{"formula": "ScBiAl2O6", "sg": "I-42m, no. 121", "xc": "SevenNet-0 (machine-learned potential)", "volume per atom [A^3/atom]": 10.3}
{"formula": "NaLiNb2O6", "sg": "R3", "case": "-0.8% biaxial strain in the (11-20) plane", "xc": "PET-OMAD-S+D3(BJ) (machine-learned potential)", "volume per atom [A^3/atom]": 11.0}
{"formula": "Ti2MoPtSi4", "sg": "Pm, no. 6", "case": "at 4 GPa", "xc": "PBEsol", "volume per atom [A^3/atom]": 14.3}
{"formula": "GeSn4", "sg": "R-3m, no. 166", "case": "+2.4% uniaxial strain along [010]", "xc": "GFN1-xTB (tight binding)", "volume per atom [A^3/atom]": 32.0}